r2SCAN+rVV10 run on antiperovskite Nd3PbN (space group Pm-3m) finished: interband contribution to ε_2 at 3 eV = 12, interband contribution to ε_2 at 5 eV = 8.7
r2SCAN shifted to the HSE06 gap run on B4Eu4F2O11 (space group C2/c, no. 15) finished: absorption threshold for vertical transitions at α = 1 μm⁻¹ = 2.83 eV, theoretical onset–gap separation (E_onset − E_gap) = 0.02 eV, absorption threshold for vertical transitions at α = 10 μm⁻¹ = 2.86 eV, absorption coefficient at 589 nm from direct transitions = 0.00 per μm, η_max of an ideal 0.5 μm thick solar cell (direct transitions only) = 6.6 %
r2SCAN run on CoFeIrRh (space group Pmmm, no. 47) finished: 11 component of the elastic stiffness tensor in Voigt notation = 306 GPa, 12 component of the elastic stiffness tensor in Voigt notation = 222 GPa, 13 component of the elastic stiffness tensor in Voigt notation = 221 GPa, 22 component of the elastic stiffness tensor in Voigt notation = 330 GPa, 23 component of the elastic stiffness tensor in Voigt notation = 137 GPa, 33 component of the elastic stiffness tensor in Voigt notation = 325 GPa
r2SCAN run on Ga6HfMg (space group P4/mmm, no. 123) finished: real part of the relative permittivity at 633 nm = -21, ε″(633 nm) = 33